According to r²SCAN with HSE06 band edges, interstitial N in B-Nb2O5 (C2/c) (remark: a lower state may be missing; the host's gap is unsure) has a transition level above valence band (0/-1) of 2.93 eV, a transition level below conduction band (0/-1) of 1.13 eV, a transition level above valence band (-1/-3) of 3.34 eV and a transition level below conduction band (-1/-3) of 0.72 eV.
At the r²SCAN with HSE06 band edges level, substitutional iridium on the magnesium site (IrMg) in rutile magnesium difluoride (remark: spin-orbit coupling matters here, and is left out; less sure for a partly filled d or f shell; an unsure finite-size correction; the host's gap may be too narrow) shows a transition level above valence band (+2/+1) of 1.76 eV and a transition level below conduction band (+2/+1) of 7.71 eV.
At the r²SCAN with HSE06 band edges level, substitutional potassium on the tantalum site (KTa) in anosovite-type tritantalum pentanitride (8f Wyckoff site, 6 N neighbours, mean distance 2.09 Å) shows a transition level above valence band (+2/-2) of 1.35 eV, a transition level below conduction band (+2/-2) of 0.92 eV, a transition level above valence band (-2/-4) of 1.81 eV and a transition level below conduction band (-2/-4) of 0.46 eV.
According to HSE06, Si on In's site next to interstitial H in zinc-blende InP (F-43m) (in its lowest form at each charge) (remark: the pair may not be bound) has a transition level above valence band (+2/0) of 0.76 eV, a pressure coefficient of the transition level's height above the valence band (+2/0) of -43 meV/GPa and a pressure coefficient of the transition level's depth below the conduction band (+2/0) of 132 meV/GPa.
At the HSE06 level, substitutional carbon on the oxygen site (CO) in sapphire (aluminum(III) oxide) (net spin moment: 1 μB for charge +3, 0 μB for charge +2) (remark: it has rearranged away from the named sites) shows a transition level above valence band (+3/+2) of 2.33 eV and a transition level below conduction band (+3/+2) of 5.79 eV.
At the HSE06 level, a vacancy of Hf next to interstitial H in monoclinic HfO2 (P21/c) (net spin 1 μB at charge 0 and 0 μB at charge -1) shows a transition level above valence band (0/-1) of 1.76 eV and a transition level below conduction band (0/-1) of 3.96 eV.
According to HSE06, an interstitial palladium atom (Pd_i) in alpha-tellurium(IV) oxide (remark: a lower state may be missing; less sure for a partly filled d or f shell; the host's gap may be too narrow; this method missed its lab check) has a transition level above valence band (+2/+1) of 1.81 eV, a transition level below conduction band (+2/+1) of 2.38 eV, a transition level above valence band (+1/0) of 2.17 eV and a transition level below conduction band (+1/0) of 2.02 eV.
At the HSE06 level, substitutional potassium on the zirconium site (KZr) in HfZrO4 (hafnium zirconate) (P-1) (ordered phase of the alloy) (remark: the host's gap may be too narrow) shows a transition level above valence band (+1/0) of 0.90 eV, a transition level below conduction band (+1/0) of 4.55 eV, a transition level above valence band (0/-1) of 1.35 eV, a transition level below conduction band (0/-1) of 4.09 eV, a transition level above valence band (-1/-3) of 1.65 eV and a transition level below conduction band (-1/-3) of 3.80 eV.
According to HISS, a nickel–nitrogen defect pair (Ni_i–N_Si) in elemental silicon-I (net spin moment: 1 μB for charge 0, 0 μB for charge -1) (remark: this method missed its lab check) has a transition level above valence band (0/-1) of 0.66 eV and a transition level below conduction band (0/-1) of 0.76 eV.
According to G₀W₀@r²SCAN + r²SCAN relaxation energies, substitutional niobium on the gallium site (NbGa) in zinc-blende gallium monophosphide (F-43m) (remark: less sure for a partly filled d or f shell; a charge may not be stable; not converged with the cell's size; not checked against measurements) has a transition level above valence band (+2/+1) of 0.25 eV.
According to r2SCAN, Al on Si's site next to N on O's site in α-quartz SiO2 (P3221) (in its lowest form at each charge) (remark: the pair may not be bound; not checked against measurements) has a transition level above valence band (0/-1) of 2.24 eV, a pressure coefficient of the transition level's height above the valence band (0/-1) of -13 meV/GPa and a pressure coefficient of the transition level's depth below the conduction band (0/-1) of 106 meV/GPa.
At the G₀W₀@r²SCAN + r²SCAN relaxation energies level, an interstitial gold atom (Au_i) in magnesium aluminium oxide spinel (remark: a lower state may be missing; spin-orbit coupling matters here, and is left out; less sure for a partly filled d or f shell; an unsure finite-size correction; the carriers may be the host's own; a charge may not be stable; the host's gap may be too narrow; not converged with the cell's size; not checked against measurements) shows a transition level above valence band (+4/+3) of 0.54 eV.
At the r²SCAN+rVV10 with HSE06 band edges level, Ru on Mg's site in MgZnSe2 (P-4m2) (an ordered alloy) (remark: less sure for a partly filled d or f shell; the host's gap may be too narrow) shows a transition level above valence band (+2/+1) of 0.76 eV, a transition level below conduction band (+2/+1) of 2.18 eV, a transition level above valence band (+1/0) of 1.21 eV, a transition level below conduction band (+1/0) of 1.73 eV, a transition level above valence band (0/-1) of 2.30 eV and a transition level below conduction band (0/-1) of 0.65 eV.
According to r²SCAN with HSE06 band edges + a hydrogenic model with r²SCAN's band mass, an interstitial potassium atom (K_i) in hawleyite (cadmium monosulfide) (remark: a lower state may be missing) has a transition level above valence band (+1/0) of 2.08 eV and a transition level below conduction band (+1/0) of 0.03 eV.
According to HISS, Zn on Si's site in 3C-SiC (F-43m) (net spin 1 μB at charge -1 and 0 μB at charge -2) (remark: this method missed its lab check) has a transition level above valence band (-1/-2) of 1.61 eV and a transition level below conduction band (-1/-2) of 1.14 eV.
According to G₀W₀@r²SCAN + r²SCAN relaxation energies, substitutional vanadium on the gallium site in α-gallium sesquioxide (remark: less sure for a partly filled d or f shell; the host's gap may be too narrow; not converged with the cell's size; not checked against measurements) has a transition level above valence band (+2/+1) of 2.28 eV.
According to HSE06, a vacancy–tin defect pair (VAs–SnGa) in zinc-blende gallium monoarsenide (F-43m) (net spin moment: 0 μB for charge 0, 1 μB for charge -1) (remark: the same atoms are lower as another defect) has a transition level above valence band (0/-1) of 1.08 eV and a transition level below conduction band (0/-1) of 0.27 eV.
According to r²SCAN with HSE06 band edges, an interstitial platinum atom (Pt_i) in Pb2ZrTiO6 (lead zirconate titanate 50/50) (R3m) (remark: a lower state may be missing; spin-orbit coupling matters here, and is left out; less sure for a partly filled d or f shell; a charge may not be stable; the host's gap is unsure) has a transition level above valence band (+4/+3) of 1.12 eV, a transition level below conduction band (+4/+3) of 2.76 eV, a transition level above valence band (+3/+2) of 1.14 eV and a transition level below conduction band (+3/+2) of 2.74 eV.
At the r²SCAN with HSE06 band edges level, substitutional tungsten on the silicon site (WSi) in ZrSiO4 (zirconium(IV) silicate) (I4_1/amd) (remark: spin-orbit coupling matters here, and is left out; less sure for a partly filled d or f shell; an unsure finite-size correction; the carriers may be the host's own; a charge may not be stable; the host's gap may be too narrow) shows a transition level above valence band (-3/-4) of 5.91 eV and a transition level below conduction band (-3/-4) of 0.54 eV.
At the HSE06 level, a phosphorus–fluorine defect pair (PSi–FO) in sinoite (disilicon dinitride oxide) (lowest formation energy configuration for each q) (remark: not checked against measurements) shows a transition level above valence band (+1/0) of 2.22 eV, a pressure coefficient of the transition level's height above the valence band (+1/0) of 31 meV/GPa and a pressure coefficient of the transition level's depth below the conduction band (+1/0) of 27 meV/GPa.
According to r²SCAN+rVV10, Cr_Mo–H_ad complex in free-standing monolayer 2H-MoSe2 (remark: the same atoms are lower as another defect; such values missed their lab check) has a transition level above valence band (-1/-2) of 2.17 eV, a transition level below conduction band (-1/-2) of -0.60 eV and a transition level relative to the vacuum level (-1/-2) of -3.41 eV.
At the HISS level, a nitrogen–aluminum divacancy (VN–VAl) in wurtzite aluminium nitride (P6_3mc) (N↑ − N↓ equivalent to 1 μB at q = +3 and 0 μB at q = +2, higher-lying local minimum at q = +2) (remark: the spin is unsure; may be a broken-symmetry spin state; this method missed its lab check) shows a transition level above valence band (+3/+2) of 1.03 eV and a transition level below conduction band (+3/+2) of 5.59 eV.
According to DD-RSH-CAM, Sr on In's site in zinc-blende InSb (F-43m) (remark: an unsure finite-size correction; spin-orbit coupling matters here, and is left out; may be too deep; this method missed its lab check) has a transition level above valence band (0/-1) of 0.14 eV and a transition level below conduction band (0/-1) of 0.30 eV.
According to DD-RSH-CAM, substitutional rhenium on the hafnium site (ReHf) in HfSiO4 (hafnium(IV) silicate) (I4_1/amd) (remark: spin-orbit coupling matters here, and is left out; less sure for a partly filled d or f shell) has a transition level above valence band (+3/+2) of 1.37 eV, a transition level below conduction band (+3/+2) of 7.52 eV, a transition level above valence band (+2/+1) of 2.66 eV, a transition level below conduction band (+2/+1) of 6.23 eV, a transition level above valence band (+1/0) of 3.74 eV and a transition level below conduction band (+1/0) of 5.15 eV.
At the DD-r²SCAN level, Cr on Ga's site in CuAu-I ordered InGaAs2 (P-4m2) (net spin 3 μB at charge 0 and 4 μB at charge -1) shows a transition level above valence band (0/-1) of 0.53 eV and a transition level below conduction band (0/-1) of 0.12 eV.
According to HSE06, a manganese–beryllium defect pair (MnGa–BeGa) in hexagonal gallium mononitride (lowest formation energy configuration for each q) (remark: its two charges lie on unlike sites or axes; not checked against measurements) has a transition level above valence band (0/-1) of 1.35 eV, a pressure coefficient of the transition level's height above the valence band (0/-1) of 12 meV/GPa and a pressure coefficient of the transition level's depth below the conduction band (0/-1) of 26 meV/GPa.
At the r²SCAN with HSE06 band edges level, interstitial Ar in rutile GeO2 (P42/mnm) (remark: the carriers may be the host's own; a lower state may be missing; the guest may have taken a host atom's site; the host's gap may be too narrow; the carriers probably lie mostly on the host's atoms) shows a transition level above valence band (+2/0) of 1.98 eV and a transition level below conduction band (+2/0) of 1.77 eV.
According to DD-r²SCAN, substitutional magnesium on the zirconium site (MgZr) in monoclinic zirconium(IV) oxide (P2_1/c) (net spin moment: 2 μB for charge +2, 1 μB for charge +1) (remark: the same atoms are lower as another defect; the host itself traps this carrier about as well) has a transition level above valence band (+2/+1) of 0.66 eV and a transition level below conduction band (+2/+1) of 5.35 eV.
According to HSE06, substitutional iron on the titanium site (FeTi) in rutile (titanium(IV) oxide) (net spin moment: 3 μB for charge +1, 4 μB for charge 0) (remark: one charge is never the lowest (negative U); the spin is unsure; depends on the cell's size; the host itself traps this carrier about as well) has a transition level above valence band (+1/0) of 0.37 eV and a transition level below conduction band (+1/0) of 3.05 eV.
At the DD-RSH-CAM + a hydrogenic model with r²SCAN's band mass level, substitutional gadolinium on the hafnium site (GdHf) in 1T-hafnium(IV) sulfide (P-3m1) (remark: this method missed its lab check; 4f levels left out) shows a transition level above valence band (0/-1) of 0.03 eV and a transition level below conduction band (0/-1) of 2.04 eV.
At the DD-RSH-CAM level, an interstitial tungsten atom (W_i) in Ge4Se3S (P-1) (ordered phase of the alloy) (remark: a lower state may be missing; spin-orbit coupling matters here, and is left out; less sure for a partly filled d or f shell; a charge may not be stable; this method missed its lab check) shows a transition level above valence band (+4/+3) of 0.20 eV, a transition level below conduction band (+4/+3) of 1.21 eV, a transition level above valence band (+3/+2) of 0.46 eV, a transition level below conduction band (+3/+2) of 0.95 eV, a transition level above valence band (+2/+1) of 0.62 eV and a transition level below conduction band (+2/+1) of 0.79 eV.
At the HSE06 level, an interstitial argon atom (Ar_i) in cubic perovskite strontium titanium trioxide (remark: the carriers may be the host's own; a lower state may be missing; the guest may have taken a host atom's site; the host's gap is unsure; this method missed its lab check) shows a transition level above valence band (+2/0) of 1.97 eV and a transition level below conduction band (+2/0) of 1.36 eV.